PBEsol+DMFT gives NbRh in Pmma a computed band gap Eg of 0.0 eV. When it is measured, the band gap is 0 eV (B19, a metal, no gap).